Calculated properties

[hybrid DFT (HSE06)] substitutional germanium (Ge_Hf) near the interface in an amorphous HfO2-on-SiO2 stack, both layers amorphous, 0.1 Å into the amorphous HfO2 from interface 2, at a site bonded to 7 O, Fermi level at the VBM of amorphous HfO2, against Ge and hcp Hf (remark: one site in one model; not converged with the cell's size; a hybrid's energy for a metal is a doubtful reference; not checked against measurements): formation energy for a defect charge of +1 = 6.44 eV
[PW6B95-D3(BJ)//ωB97X-D3(BJ)] the gas-phase ligand exchange NiCp(NO) + Al(CH3)3 → Ni(CH3)(NO) + Al(CH3)2Cp (remark: not checked against measurements; spin-contaminated): heat of reaction ΔH at 298 K = 138.0 kJ mol⁻¹
[hybrid DFT (HSE06)] GaN, pair made of a substitutional fluorine impurity at the nitrogen site and a substitutional cadmium impurity at the gallium site, charge 0, spin 1/2, about C1 symmetry, nucleus: N with 3 Ga at 1.89 to 1.91 Å and 1 Cd at 2.16 Å, 3.82 Å from the atom with the most spin (remark: this charge is never the stable one): isotropic ¹⁴N hfcc = 12.6 MHz, ¹⁴N anisotropic hyperfine constant b (A∥ = a + 2b) = 1.73 MHz, quadrupolar coupling constant C_Q for nitrogen-14 = -0.81 MHz, EFG asymmetry (V_xx − V_yy)/V_zz = 0.19, Voronoi atomic spin population ρ = 0.036 electrons, atomic s spin population ρ_s (PAW sphere) = 0.004 electrons
[CCSD(T)//ωB97X-D3(BJ)] process TiCl3(NSi2H6)(g) + e⁻ → TiCl2(NSi2H6)(g) + Cl⁺(g) + 2e⁻ (remark: not checked against measurements; some of this molecule's thresholds have a large triples correction): thermodynamic threshold (T = 0 K) = 17.10 eV
[G0W0@ωB97X-D3(BJ)//ωB97X-D3(BJ)] gaseous CF2=CFCH=CH2, name: 1,1,2-trifluoro-1,3-butadiene: binding energy of occupied level 7, counted from the highest, with levels of like energy grouped = 16.6 eV, binding energy of occupied level 8, counted from the highest, with levels of like energy grouped = 16.8 eV, binding energy of occupied level 9, counted from the highest, with levels of like energy grouped = 17.5 eV, binding energy of occupied level 10, counted from the highest, with levels of like energy grouped = 18.6 eV, binding energy of occupied level 11, counted from the highest, with levels of like energy grouped = 19.4 eV, binding energy of occupied level 12, counted from the highest, with levels of like energy grouped = 19.9 eV
[DFT (r2SCAN)] amorphous In-Ga-Zn-O (In:Ga:Zn = 1:4:1), O atom (bonded to 3 Ga; 2.43 Å from the defect) at interstitial H (charge -1; as H on metal; nearest metals Ga at 1.7 Å, Ga at 1.8 Å, Ga at 2.7 Å, Ga at 2.9 Å and Zn at 3.2 Å) (remark: not checked against measurements; a learned potential made the glass; usually not the lowest form at this charge; without the cell's charged background, about 0.2 eV higher per unit of positive charge; with the core hole its sign may differ): initial-state O 1s core-level shift (CLS) from the mean O binding energy in the defect-free film = -0.20 eV, initial-state O 1s core-level shift (CLS) from the same atom's binding energy in the pristine structure = -0.49 eV
[rev-vdW-DF2] hydroxylated α-Al2O3(0001), with 15.3 bridging OH per nm², band of the bend of OH bonded to Hf (one mode per cell) at the reacting site before the step O-H* + O-Hf(OH)3* → (O)2Hf(OH)2* + H2O (earlier: HfCl4 binds at O-H and loses Cl as HCl, then H2O replaces the grafted group's Cl with OH, releasing HCl (three times)), 1.4 nm² cell (remark: not checked against measurements; less sure, as it couples to atoms that were held): out-of-plane IR intensity per cell = 29 km/mol
[r²SCAN+rVV10//rev-vdW-DF2] the reaction HfHCp(NH)Cl* → HfHCpCl* + NH* on Hf/N-terminated HfN(100) (remark: the same calculation in rev-vdW-DF2 missed its lab check): intrinsic activation energy of the surface step, from the adsorbed reactant = 1.74 eV
[rev-vdW-DF2] the reaction SiH3N(CH3)2* → N(CH3)2* + SiH3* on Ni/Si-terminated NiSi(111) precovered with 3.5 N(CH3)2 per nm², 1.16 nm² cell (remark: the barrier may be far too high, as the path may not begin at the reactant's lowest pose; the layer rearranges into a higher form than its reference, and a lower one may exist; getting through the layer probably has a higher barrier): N-Si separation at the saddle point for the dissociating bond = 2.67 Å, magnitude of the TS imaginary frequency with the slab atoms held fixed = 81 1/cm, Bader charge on the adsorbate in the transition state (net) = -0.81 e, zero-point energy correction to the forward activation energy = 0.01 eV
[RPBE on rescaled PBEsol geometries] Ni (space group Fm-3m, no. 225), isolated 0.49 nm thick (110) slab, 4 atomic layers, 300 K, current along [001] (remark: not checked against measurements): width-normalized ballistic conductance = 8.09 G₀/nm, conductance per unit cross-section in the ballistic limit = 1.25 ×10¹⁵ S/m², ratio of ballistic conductance per cross-sectional area to that of the bulk = 0.707, conductivity normalised by its bulk value at the same constant τ = 0.704, majority-spin fraction of the ballistic conductance = 36 %
[CCSD(T)//ωB97X-D3(BJ)] gas-phase dissociative electron attachment e⁻ + Mg(NH2)(OtBu) → Mg(OtBu)⁻ + NH2 (remark: not checked against measurements): thermodynamic threshold (T = 0 K) = 2.29 eV
[binary-encounter-Bethe (BEB) theory on G0W0 levels//ωB97X-D3(BJ)] gaseous SnMe2(SiH3), name: dimethyl(silyl)tin (remark: not checked against measurements): total electron impact ionisation cross-section at 50 eV = 16.1 Å², total electron impact ionisation cross-section at 70 eV = 16.1 Å², total electron impact ionisation cross-section at 100 eV = 14.9 Å², total electron impact ionisation cross-section at 200 eV = 11.0 Å², total electron impact ionisation cross-section at 500 eV = 6.14 Å², total electron impact ionisation cross-section at 1000 eV = 3.64 Å²
[ωB97X-D3(BJ)] bimolecular gas-phase abstraction step F + SiH(CH3)3 → SiH(CH2)(CH3)2 + HF: length of the first reactant's carbon–hydrogen bond undergoing reaction = 1.10 Å, BO_Mayer(C–H) of the reacting bond in reactant 1 = 0.93, first-reactant Hirshfeld net charge on the reacting C = -0.24 e
[r²SCAN ΔSCF on r²SCAN+rVV10 geometries] hydroxylated hexagonal La2O3(0001), with 10.0 OH per nm², surface O atom (bonded to H and 2 La, and to Al of the adsorbate; donating an H bond to O; 0.1 Å above the adsorbate-free surface's top heavy atom) beside the adsorbed product of the step O-AlMe2* + H2O → O-AlMe(OH)* + CH4 (earlier: AlMe3 monomer binds at O-H and loses Me as CH4), coverage 0.83 per nm² (remark: its lab check passed, but had no case like this; one of several forms of this termination; the surface is metastable, as it has a lower form; the substrate's O line converged slowly; the product may have lower forms): O 1s initial-state shift vs. the substrate line = 1.63 eV
[HSE06 ΔSCF on r²SCAN+rVV10 geometries] hydroxylated monoclinic HfO2(-111), with 2.3 terminal OH and 2.3 bridging OH per nm², surface O atom (bonded to H and 2 Hf, and to W of the adsorbate; donating an H bond to O; 0.5 Å below the adsorbate-free surface's top heavy atom) beside the adsorbed product of the step W(CO)6 → W(CO)5* + CO, coverage 0.76 per nm² (remark: its lab check passed, but had no case like this; the product may have lower forms): O 1s binding energy (referenced to the vacuum level of the adsorbate-free surface, calibrated to one measured line) = 536.61 eV, O 1s relative binding energy (substrate line set to zero) = 1.41 eV
[r²SCAN+rVV10] polar orthorhombic (Pca21) Hf0.5Zr0.5O2 with Sc on 3.12% of the cation sites and P on 3.12% of the cation sites, stress-free, one quasi-random Hf15Zr15ScPO64 cell, lowest unconstrained path found for polarization reversal in 32 formula units (remark: not checked against measurements): polarization reversal barrier = 40.2 meV per formula unit
[r²SCAN+rVV10] α-cristobalite SiO2(101) with 4.9 single silanols per nm², reaction O-Hf(C5H5)2Me* + H2O → O-Hf(C5H5)2(OH)* + CH4 (co-reactant's ligand exchange; following O-H* + HfCp2Me2 → O-Hf(C5H5)2Me* + CH4; the grafted Hf is bonded to one O of the surface), 1.63 nm² cell (remark: this method missed its lab check on barriers; the saddle may be that of another motion): activation barrier from the adsorbed state = 1.04 eV, apparent barrier referenced to separated reactants = 0.35 eV, activation energy of the reverse reaction starting from the adsorbed products = 2.35 eV
[hybrid DFT (HSE06)] tin on the indium site with added fluorine near the interface of a-HfO2 on a-In2O3, 3.0 Å into the amorphous In2O3 from interface 1 (remark: one site in one model; this method missed its lab check): 17O isotropic hyperfine interaction at the main spin-bearing atom, charge state +1 = -36.7 MHz
[r²SCAN+rVV10 on r²SCAN geometries] fluorinated rutile GeO2(110), with 5.6 terminal F and 5.6 bridging F per nm², recoil ejection of GeF from the surface, kick along the outward normal to the group GeF as a whole with ligands that it shared with its neighbours, which has 4 Ge-O, 1 Ge-F and 1 F-Ge bonds to the surface and whose Ge lies 1.96 Å below the highest atom, 1.07 nm² cell at 0 K (remark: not checked against measurements): ΔE for removal of neutral GeF to infinity (all atoms frozen) = 13.60 eV
[rev-vdW-DF2] CH3 on Al-terminated Al3Ti(110) with 5.7 preadsorbed Al(CH3) per nm², 1.4 nm² cell (remark: the layer rearranges into a lower form than its reference; the search may have missed a lower arrangement of the layer): shortest C-Al distance (adsorbate C, surface Al) = 2.04 Å, longest C-H bond length in the adsorbate = 1.11 Å
[rev-vdW-DF2] the reaction MoH2Cp2* → MoH2(Cp)* + (Cp)* on Mo(110) precovered with 11.4 NH per nm², 1.75 nm² cell (remark: this method missed its lab check on clean surfaces' barriers; it may split as it lands): intrinsic activation energy of the surface step, from the adsorbed reactant = 1.83 eV
[harmonic transition-state theory on rev-vdW-DF2] reaction Ni(CH2CHCH2)(Cp)* → Ni(CH2CHCH)(Cp)* + H* on Al/Ni-terminated NiAl(110) precovered with 3.0 (Cp) per nm², 1.64 nm² cell (remark: this method missed its lab check on clean surfaces' barriers; the barrier may be too high, as the path starts above the reactants' lowest state; may be too fast, as any rise to the separated fragments isn't counted): log₁₀ of the forward rate constant k_f (s⁻¹) at 200 °C = -4.0, log₁₀ of the forward rate constant k_f (s⁻¹) at 300 °C = -1.2, log₁₀ of the forward rate constant k_f (s⁻¹) at 400 °C = 0.8, base-10 logarithm of the reaction probability per incident gas molecule at 300 °C, if not blocked by the layer = -14.1
[rev-vdW-DF2] hydroxylated wurtzite ZnO(0001), with 5.6 bridging OH per nm², ordered monolayer of the silanetriol C12H28O3Si (O-H* + R-Si(OH)3 → O-Si(OH)2R* + H2O, R = dodecyl), 3.7 molecules per nm², 2 per cell (remark: not checked against measurements; the polar slab has an unscreened field; the silanes aren't cross-linked; protons moved, so the layer isn't quite the equation's product; includes a rearrangement of the surface): average reaction energy per adsorbate (uncoated surface and gas as reference, negative = favourable) = -2.44 eV, monolayer formation energy per unit area from the uncoated surface and the gas (negative if favourable) = -9.0 eV/nm²
[PBEsol (partly with r²SCAN force constants) + T-matrix and Boltzmann transport] corundum-type Ga2O3, substitutional chlorine impurity at the oxygen site, charge +1, no free-carrier scattering, 1e20 defects/cm³, averaged over directions (remark: the same calculation in r2SCAN missed its lab check on dopants that give free carriers; the defect's scattering is probably a little low): κ_L (300 K, boundary MFP 20 nm) = 5.28 W m-1 K-1, κ_L (300 K, boundary MFP 100 nm) = 7.98 W m-1 K-1, κ_L (300 K, boundary MFP 1000 nm) = 11.7 W m-1 K-1
[r²SCAN on r²SCAN+rVV10 geometries] free-standing wurtzite (P6_3mc) GaN(10-10) slab with 6 cation layers, 2×1 cell, bare, doped with 1 In for Ga per 33 Å² cell, dopants in the second cation layer (remark: not checked against measurements): solution energy (taking up wurtzite InN and giving off wurtzite GaN) = 0.297 eV per In, change in the vacuum level difference across the slab relative to the undoped slab (surface closer to the dopants minus surface farther away) = -0.18 eV
[RPBE on r²SCAN geometries] Cu (space group Fm-3m, no. 225), scandium diffusion by exchange with a vacancy, on Cu's site, paired with a vacancy of Cu (remark: the same calculation in r2SCAN missed its lab check on differences between solutes): E_a for diffusion, equilibrium c_v = 1.36 eV, activation energy for diffusion with a frozen-in vacancy concentration = 0.39 eV
[r²SCAN+rVV10] Re_5/h-BN monolayer, unreacted with the surface (remark: this method missed its lab check; the flat form may be barely stable, or a saddle): total energy difference, heaped or upright configuration minus flat-lying configuration = -2.58 eV
[DFT (r2SCAN)] In-Zn-O in the amorphous phase (In:Zn at. ratio 2:1), O atom (bonded to 2 In and 1 Zn; 2.55 Å from the defect) at an O vacancy holding two H (charge 0; as two H on metals; the missing O was bonded to 3 In and 1 Zn; nearest metals In at 2.0 Å, In at 2.1 Å, In at 2.4 Å, Zn at 2.7 Å and In at 3.3 Å) (remark: such values missed their lab check; a learned potential made the glass): C_Q (e²qQ/h) of ¹⁷O = 5.26 MHz, electric-field-gradient (EFG) asymmetry η = 0.18
[RPBE//rev-vdW-DF2] reaction ScCp3(g) + 3/2 [AlI3]2(g) + 6 H2(g) → Al3Sc(s) + 3 CpH(g) + 9 HI(g) (remark: this method missed its lab check, putting depositions too far uphill): reaction energy from total electronic energies = 9.65 eV, ΔG at 200 °C with each gas at 1 bar = 6.66 eV, ΔG at 300 °C with each gas at 1 bar = 6.07 eV, ΔG at 400 °C with each gas at 1 bar = 5.51 eV
[HSE06-D3(BJ)//r²SCAN+rVV10] Ge(110), with one H on each top Ge atom, etch step (*Ge)(*GeH)2GeH + F(g) → (*Ge)(*GeH)2Ge• + HF(g) (F• taking H), 1.36 nm² cell (remark: this method missed its lab check on barriers; a lower path may exist; no saddle was found; semilocal DFT tends to lower or remove radicals' barriers): largest cumulative energy rise from any state to a later one on the reaction and desorption pathway = 0.19 eV
[G0W0@ωB97X-D3(BJ)//ωB97X-D3(BJ)] gaseous CHFBr2, name: dibromofluoromethane: binding energy of occupied level 7, counted from the highest, with levels of like energy grouped = 17.5 eV, binding energy of occupied level 8, counted from the highest, with levels of like energy grouped = 18.9 eV
[PBEsol ΔSCF on r²SCAN+rVV10 geometries] hydroxylated bixbyite In2O3(111), with 3.4 bridging OH per nm², C atom (in C2H6InO3; bonded to 2 H, O and In) of the adsorbed product of the step O-InMe2* + O3 → O-InMe(CH2-OOOH)* (earlier: InMe3 binds at O-H and loses Me as CH4), coverage 0.56 per nm² (remark: not checked against measurements; the product may have lower forms): E_B(C 1s) − E_B(C 1s, C bonded to 3 H and In in gas-phase InMe3) = 0.42 eV